[r²SCAN] monoclinic ZrO2 [P21/c], Pd on Zr's site, net spin 1 μB at charge -3 and 0 μB at charge -4 (remark: it has rearranged away from the named sites; a lower electronic state was found; such values missed their lab check): energy released on relaxing charge state -3 from the equilibrium geometry of charge state -4 to its own = 1.74 eV, energy released on relaxing charge state -4 from the equilibrium geometry of charge state -3 to its own = 1.39 eV
[DD-r2SCAN] GaAs (gallium(III) arsenide), O substituting for As neighboring a Ga vacancy defect, N↑ − N↓ equivalent to 2 μB at q = 0 and 1 μB at q = -1 (remark: from an extrapolated curve; such values missed their lab check): energy released on relaxing charge state 0 from the equilibrium geometry of charge state -1 to its own = 0.15 eV, electron–phonon coupling strength (Huang–Rhys factor) in charge state 0, from the geometry of charge state -1 = 14
[HSE] alpha-aluminum oxide [R-3c], interstitial Mo, N↑ − N↓ equivalent to 1 μB at q = -1 and 0 μB at q = -2 (remark: one charge is never the lowest (negative U); such values missed their lab check): energy released on relaxing charge state -1 from the equilibrium geometry of charge state -2 to its own = 1.08 eV, electron–phonon coupling strength (Huang–Rhys factor) in charge state -1, from the geometry of charge state -2 = 15, effective phonon energy ħΩ in charge state -1, along the -1/-2 configuration coordinate = 62 meV, energy released on relaxing charge state -2 from the equilibrium geometry of charge state -1 to its own = 1.07 eV, electron–phonon coupling strength (Huang–Rhys factor) in charge state -2, from the geometry of charge state -1 = 15, effective phonon energy ħΩ in charge state -2, along the -1/-2 configuration coordinate = 61 meV
[r²SCAN] 3C-SiC [F-43m], vanadium (V, which isn't a vacancy) on Si's site, net spin 1 μB at charge 0 and 2 μB at charge -1 (remark: one charge would lose its carrier to a band; such values missed their lab check): energy released on relaxing charge state 0 from the equilibrium geometry of charge state -1 to its own = 0.31 eV, electron–phonon coupling strength (Huang–Rhys factor) in charge state 0, from the geometry of charge state -1 = 3.5, effective phonon energy ħΩ in charge state 0, along the 0/-1 configuration coordinate = 79 meV, energy released on relaxing charge state -1 from the equilibrium geometry of charge state 0 to its own = 0.28 eV, electron–phonon coupling strength (Huang–Rhys factor) in charge state -1, from the geometry of charge state 0 = 3.3, effective phonon energy ħΩ in charge state -1, along the 0/-1 configuration coordinate = 76 meV
[r²SCAN] m-hafnia, N substituting for O neighboring N substituting for O, 3-fold Hf-coordinated O site (mean distance 2.08 Å) and 3-fold Hf-coordinated O site (mean distance 2.08 Å), total magnetic moment 2 μB for q = +2 and 1 μB for q = +1 (remark: the spin is unsure; such values missed their lab check): energy released on relaxing charge state +2 from the equilibrium geometry of charge state +1 to its own = 1.17 eV, electron–phonon coupling strength (Huang–Rhys factor) in charge state +2, from the geometry of charge state +1 = 29, effective phonon energy ħΩ in charge state +2, along the +2/+1 configuration coordinate = 34 meV, energy released on relaxing charge state +1 from the equilibrium geometry of charge state +2 to its own = 1.15 eV, electron–phonon coupling strength (Huang–Rhys factor) in charge state +1, from the geometry of charge state +2 = 29, effective phonon energy ħΩ in charge state +1, along the +2/+1 configuration coordinate = 34 meV
[DD-r2SCAN] β-gallium(III) oxide [C2/m], Se substituting for O, O site with 4 Ga ligands, mean bond length 2.01 Å, net spin moment 1 μB when the charge is +5 and 0 μB when it is +4 (remark: it has rearranged away from the named sites; one charge is never the lowest (negative U); an unsure charge correction; such values missed their lab check): energy released on relaxing charge state +5 from the equilibrium geometry of charge state +4 to its own = 1.28 eV, electron–phonon coupling strength (Huang–Rhys factor) in charge state +5, from the geometry of charge state +4 = 36, effective phonon energy ħΩ in charge state +5, along the +5/+4 configuration coordinate = 30 meV, energy released on relaxing charge state +4 from the equilibrium geometry of charge state +5 to its own = 1.55 eV, electron–phonon coupling strength (Huang–Rhys factor) in charge state +4, from the geometry of charge state +5 = 41, effective phonon energy ħΩ in charge state +4, along the +5/+4 configuration coordinate = 33 meV
[DD-r2SCAN] zinc-blende ZnS, Co substituting for Zn, N↑ − N↓ equivalent to 3 μB at q = 0 and 2 μB at q = -1 (remark: such values missed their lab check): energy released on relaxing charge state 0 from the equilibrium geometry of charge state -1 to its own = 0.28 eV, electron–phonon coupling strength (Huang–Rhys factor) in charge state 0, from the geometry of charge state -1 = 12, effective phonon energy ħΩ in charge state 0, along the 0/-1 configuration coordinate = 20 meV, energy released on relaxing charge state -1 from the equilibrium geometry of charge state 0 to its own = 0.27 eV, electron–phonon coupling strength (Huang–Rhys factor) in charge state -1, from the geometry of charge state 0 = 11, effective phonon energy ħΩ in charge state -1, along the 0/-1 configuration coordinate = 19 meV
[r²SCAN] wurtzite ZnO [P63mc], P on O's site, net spin 1 μB at charge +6 and 0 μB at charge +5 (remark: it has rearranged away from the named sites; the same atoms are lower as another defect; an unsure charge correction; one charge would lose its carrier to a band; such values missed their lab check): energy released on relaxing charge state +5 from the equilibrium geometry of charge state +6 to its own = 0.86 eV
[r²SCAN] α-quartz SiO2 [P3221], Ag on Si's site, net spin 0 μB at charge -1 and 1 μB at charge -2 (remark: a lower electronic state was found; such values missed their lab check): energy released on relaxing charge state -1 from the equilibrium geometry of charge state -2 to its own = 0.95 eV, electron–phonon coupling strength (Huang–Rhys factor) in charge state -1, from the geometry of charge state -2 = 49, effective phonon energy ħΩ in charge state -1, along the -1/-2 configuration coordinate = 13 meV, energy released on relaxing charge state -2 from the equilibrium geometry of charge state -1 to its own = 1.38 eV, electron–phonon coupling strength (Huang–Rhys factor) in charge state -2, from the geometry of charge state -1 = 71, effective phonon energy ħΩ in charge state -2, along the -1/-2 configuration coordinate = 15 meV
[r²SCAN] AlN (aluminum nitride), As substituting for Al, N↑ − N↓ equivalent to 1 μB at q = +1 and 0 μB at q = 0 (remark: one charge is never the lowest (negative U); such values missed their lab check): energy released on relaxing charge state +1 from the equilibrium geometry of charge state 0 to its own = 1.37 eV, energy released on relaxing charge state 0 from the equilibrium geometry of charge state +1 to its own = 1.29 eV
[DD-r2SCAN] rutile GeO2 [P42/mnm], vacancy of Ge, net spin 1 μB at charge -3 and 0 μB at charge -4 (remark: such values missed their lab check): energy released on relaxing charge state -3 from the equilibrium geometry of charge state -4 to its own = 1.32 eV, electron–phonon coupling strength (Huang–Rhys factor) in charge state -3, from the geometry of charge state -4 = 28, effective phonon energy ħΩ in charge state -3, along the -3/-4 configuration coordinate = 42 meV, energy released on relaxing charge state -4 from the equilibrium geometry of charge state -3 to its own = 1.63 eV, electron–phonon coupling strength (Huang–Rhys factor) in charge state -4, from the geometry of charge state -3 = 32, effective phonon energy ħΩ in charge state -4, along the -3/-4 configuration coordinate = 47 meV
[r²SCAN] Si2N2O [Cmc21], F on O's site, net spin 0 μB at charge +1 and 1 μB at charge 0 (remark: one charge is never the lowest (negative U); such values missed their lab check): energy released on relaxing charge state +1 from the equilibrium geometry of charge state 0 to its own = 2.54 eV
[HSE] CdTe (cadmium telluride), Cr substituting for Cd, N↑ − N↓ equivalent to 3 μB at q = +1 and 4 μB at q = 0 (remark: from an extrapolated curve; such values missed their lab check): energy released on relaxing charge state +1 from the equilibrium geometry of charge state 0 to its own = 0.19 eV, electron–phonon coupling strength (Huang–Rhys factor) in charge state +1, from the geometry of charge state 0 = 21
[HSE] Ge (germanium), substitutional B neighboring substitutional N, N↑ − N↓ equivalent to 0 μB at q = 0 and 1 μB at q = -1 (remark: the pair isn't bound at some charges; such values missed their lab check): energy released on relaxing charge state 0 from the equilibrium geometry of charge state -1 to its own = 0.08 eV, electron–phonon coupling strength (Huang–Rhys factor) in charge state 0, from the geometry of charge state -1 = 3.8, effective phonon energy ħΩ in charge state 0, along the 0/-1 configuration coordinate = 21 meV, energy released on relaxing charge state -1 from the equilibrium geometry of charge state 0 to its own = 0.06 eV, electron–phonon coupling strength (Huang–Rhys factor) in charge state -1, from the geometry of charge state 0 = 3.4, effective phonon energy ħΩ in charge state -1, along the 0/-1 configuration coordinate = 19 meV
[HSE] HfZrO4 (HZO) [Pc], La substituting for Zr, N↑ − N↓ equivalent to 1 μB at q = 0 and 0 μB at q = -1 (remark: the same atoms are lower as another defect; from an extrapolated curve; such values missed their lab check): energy released on relaxing charge state 0 from the equilibrium geometry of charge state -1 to its own = 1.09 eV, electron–phonon coupling strength (Huang–Rhys factor) in charge state 0, from the geometry of charge state -1 = 28
[DD-r2SCAN] Si (silicon), substitutional As neighboring interstitial Ni, N↑ − N↓ equivalent to 0 μB at q = +1 and 1 μB at q = 0 (remark: the pair isn't bound at some charges; depends on the cell's size; such values missed their lab check): energy released on relaxing charge state +1 from the equilibrium geometry of charge state 0 to its own = 0.02 eV, electron–phonon coupling strength (Huang–Rhys factor) in charge state +1, from the geometry of charge state 0 = 0.80, effective phonon energy ħΩ in charge state +1, along the +1/0 configuration coordinate = 19 meV, energy released on relaxing charge state 0 from the equilibrium geometry of charge state +1 to its own = 0.01 eV, electron–phonon coupling strength (Huang–Rhys factor) in charge state 0, from the geometry of charge state +1 = 0.78, effective phonon energy ħΩ in charge state 0, along the +1/0 configuration coordinate = 18 meV
[DD-r2SCAN] zinc-blende GaSb [F-43m], Sb on Ga's site, net spin 0 μB at charge +2 and 1 μB at charge +1 (remark: such values missed their lab check): energy released on relaxing charge state +2 from the equilibrium geometry of charge state +1 to its own = 0.09 eV, electron–phonon coupling strength (Huang–Rhys factor) in charge state +2, from the geometry of charge state +1 = 6.5, effective phonon energy ħΩ in charge state +2, along the +2/+1 configuration coordinate = 13 meV, energy released on relaxing charge state +1 from the equilibrium geometry of charge state +2 to its own = 0.09 eV, electron–phonon coupling strength (Huang–Rhys factor) in charge state +1, from the geometry of charge state +2 = 6.4, effective phonon energy ħΩ in charge state +1, along the +2/+1 configuration coordinate = 13 meV
[DD-r2SCAN] rutile stannic oxide [P42/mnm], P substituting for O, total magnetization (μB): 0 for q = +7, 1 for q = +6, metastable minimum for q = +6 (remark: it has rearranged away from the named sites; one charge is never the lowest (negative U); an unsure charge correction; from an extrapolated curve; such values missed their lab check): energy released on relaxing charge state +6 from the equilibrium geometry of charge state +7 to its own = 0.82 eV, electron–phonon coupling strength (Huang–Rhys factor) in charge state +6, from the geometry of charge state +7 = 30
[r²SCAN] InP (indium(III) phosphide), Bi substituting for In, N↑ − N↓ equivalent to 0 μB at q = +2 and 1 μB at q = +1 (remark: such values missed their lab check): energy released on relaxing charge state +2 from the equilibrium geometry of charge state +1 to its own = 0.16 eV, electron–phonon coupling strength (Huang–Rhys factor) in charge state +2, from the geometry of charge state +1 = 6.5, effective phonon energy ħΩ in charge state +2, along the +2/+1 configuration coordinate = 22 meV, energy released on relaxing charge state +1 from the equilibrium geometry of charge state +2 to its own = 0.18 eV, electron–phonon coupling strength (Huang–Rhys factor) in charge state +1, from the geometry of charge state +2 = 7.1, effective phonon energy ħΩ in charge state +1, along the +2/+1 configuration coordinate = 23 meV
[r2SCAN+rVV10 with HSE06 band edges] orthorhombic Sb2Se3 [Pnma], interstitial N (remark: a lower state may be missing; unreliable, as a larger cell changes the relaxation energy greatly): d_FC (electron capture, initial charge state +3) = 0.16 eV, average phonon energy ⟨ħω⟩ for electron trapping at a defect of charge +3 = 19 meV
[DD-r2SCAN] cubic yttria, Sb substituting for Y, Y site with 6 O ligands, mean bond length 2.28 Å, net spin moment 0 μB when the charge is +2 and 1 μB when it is +1 (remark: one charge is never the lowest (negative U); such values missed their lab check): energy released on relaxing charge state +2 from the equilibrium geometry of charge state +1 to its own = 2.02 eV, electron–phonon coupling strength (Huang–Rhys factor) in charge state +2, from the geometry of charge state +1 = 34, effective phonon energy ħΩ in charge state +2, along the +2/+1 configuration coordinate = 58 meV, energy released on relaxing charge state +1 from the equilibrium geometry of charge state +2 to its own = 1.33 eV, electron–phonon coupling strength (Huang–Rhys factor) in charge state +1, from the geometry of charge state +2 = 28, effective phonon energy ħΩ in charge state +1, along the +2/+1 configuration coordinate = 43 meV
[DD-r2SCAN] GaN (gallium(III) nitride), O substituting for N neighboring S substituting for N, N↑ − N↓ equivalent to 1 μB at q = +1 and 0 μB at q = 0 (remark: one charge is never the lowest (negative U); the pair isn't bound at some charges; such values missed their lab check): energy released on relaxing charge state +1 from the equilibrium geometry of charge state 0 to its own = 1.32 eV
[r²SCAN] bixbyite indium(III) oxide, Mg substituting for In neighboring an In vacancy defect, In sites: CN = 6 to O, d_avg = 2.18 Å, and CN = 6 to O, d_avg = 2.19 Å, M = 0 μB (q = -2), 1 μB (q = -3), metastable at q = -2 (remark: one charge is never the lowest (negative U); a lower electronic state was found; the pair isn't bound at some charges; from an extrapolated curve; such values missed their lab check): energy released on relaxing charge state -3 from the equilibrium geometry of charge state -2 to its own = 3.60 eV
[DD-r2SCAN] MgO [Fm-3m], interstitial O, net spin 0 μB at charge 0 and 1 μB at charge -1 (remark: a lower electronic state was found; one charge is never the lowest (negative U); such values missed their lab check): energy released on relaxing charge state 0 from the equilibrium geometry of charge state -1 to its own = 3.41 eV, electron–phonon coupling strength (Huang–Rhys factor) in charge state 0, from the geometry of charge state -1 = 31, effective phonon energy ħΩ in charge state 0, along the 0/-1 configuration coordinate = 116 meV, effective phonon energy ħΩ in charge state -1, along the 0/-1 configuration coordinate = 77 meV, emission linewidth at 0 K for hole capture by the -1 charge state = 0.98 eV
[HISS] 2H-tungsten disulphide, C substituting for S, N↑ − N↓ equivalent to 0 μB at q = 0 and 1 μB at q = -1 (remark: such values missed their lab check): energy released on relaxing charge state 0 from the equilibrium geometry of charge state -1 to its own = 0.11 eV, electron–phonon coupling strength (Huang–Rhys factor) in charge state 0, from the geometry of charge state -1 = 3.8, effective phonon energy ħΩ in charge state 0, along the 0/-1 configuration coordinate = 30 meV, energy released on relaxing charge state -1 from the equilibrium geometry of charge state 0 to its own = 0.13 eV, electron–phonon coupling strength (Huang–Rhys factor) in charge state -1, from the geometry of charge state 0 = 4.0, effective phonon energy ħΩ in charge state -1, along the 0/-1 configuration coordinate = 34 meV
[HISS] tetragonal SrTiO3 [I4/mcm], Cd on Ti's site, net spin 0 μB at charge 0 and 1 μB at charge -1 (remark: one charge is never the lowest (negative U); depends on the cell's size; may include a distortion of the host itself; from an extrapolated curve; such values missed their lab check): energy released on relaxing charge state 0 from the equilibrium geometry of charge state -1 to its own = 3.47 eV, energy released on relaxing charge state -1 from the equilibrium geometry of charge state 0 to its own = 4.22 eV
[HSE] zinc-blende GeSi, Rh substituting for Si (remark: unreliable, as a larger cell changes the relaxation energy greatly): d_FC (electron capture, initial charge state +1) = 0.18 eV
[HSE] rutile titania, Pt substituting for Ti, N↑ − N↓ equivalent to 1 μB at q = -1 and 0 μB at q = -2 (remark: the spin is unsure; depends on the cell's size; such values missed their lab check): energy released on relaxing charge state -1 from the equilibrium geometry of charge state -2 to its own = 0.44 eV, electron–phonon coupling strength (Huang–Rhys factor) in charge state -1, from the geometry of charge state -2 = 7.4, effective phonon energy ħΩ in charge state -1, along the -1/-2 configuration coordinate = 39 meV, energy released on relaxing charge state -2 from the equilibrium geometry of charge state -1 to its own = 0.40 eV, electron–phonon coupling strength (Huang–Rhys factor) in charge state -2, from the geometry of charge state -1 = 6.6, effective phonon energy ħΩ in charge state -2, along the -1/-2 configuration coordinate = 37 meV
[r²SCAN] 2H-tungsten diselenide, N substituting for Se, N↑ − N↓ equivalent to 1 μB at q = 0 and 0 μB at q = -1 (remark: such values missed their lab check): energy released on relaxing charge state 0 from the equilibrium geometry of charge state -1 to its own = 0.02 eV, electron–phonon coupling strength (Huang–Rhys factor) in charge state 0, from the geometry of charge state -1 = 1.0, effective phonon energy ħΩ in charge state 0, along the 0/-1 configuration coordinate = 19 meV, energy released on relaxing charge state -1 from the equilibrium geometry of charge state 0 to its own = 0.02 eV, electron–phonon coupling strength (Huang–Rhys factor) in charge state -1, from the geometry of charge state 0 = 1.0, effective phonon energy ħΩ in charge state -1, along the 0/-1 configuration coordinate = 19 meV
[HSE] β-silicon nitride, Tc substituting for Si, N↑ − N↓ equivalent to 3 μB at q = -4 and 2 μB at q = -5 (remark: one charge is never the lowest (negative U); an unsure charge correction; such values missed their lab check): energy released on relaxing charge state -4 from the equilibrium geometry of charge state -5 to its own = 0.61 eV, electron–phonon coupling strength (Huang–Rhys factor) in charge state -4, from the geometry of charge state -5 = 11, effective phonon energy ħΩ in charge state -4, along the -4/-5 configuration coordinate = 41 meV, energy released on relaxing charge state -5 from the equilibrium geometry of charge state -4 to its own = 0.62 eV, electron–phonon coupling strength (Huang–Rhys factor) in charge state -5, from the geometry of charge state -4 = 11, effective phonon energy ħΩ in charge state -5, along the -4/-5 configuration coordinate = 43 meV
[HSE] diamond (carbon), substitutional Co, N↑ − N↓ equivalent to 0 μB at q = +1 and 1 μB at q = 0 (remark: such values missed their lab check): energy released on relaxing charge state +1 from the equilibrium geometry of charge state 0 to its own = 0.27 eV, electron–phonon coupling strength (Huang–Rhys factor) in charge state +1, from the geometry of charge state 0 = 5.6, effective phonon energy ħΩ in charge state +1, along the +1/0 configuration coordinate = 48 meV, energy released on relaxing charge state 0 from the equilibrium geometry of charge state +1 to its own = 0.25 eV, electron–phonon coupling strength (Huang–Rhys factor) in charge state 0, from the geometry of charge state +1 = 5.2, effective phonon energy ħΩ in charge state 0, along the +1/0 configuration coordinate = 49 meV
[r²SCAN] monoclinic InGaZnO4 (IGZO) [P2/m], N substituting for O neighboring Si substituting for Ga, ordered cation arrangement, at the O site with 2 Ga and 2 Zn nearest neighbours, mean distance 2.03 Å, net magnetization 0 μB in charge state +2 and 1 μB in charge state +1, metastable structure in charge state +2 (remark: one charge would lose its carrier to a band; from an extrapolated curve; such values missed their lab check): energy released on relaxing charge state +2 from the equilibrium geometry of charge state +1 to its own = 0.46 eV, energy released on relaxing charge state +1 from the equilibrium geometry of charge state +2 to its own = 3.88 eV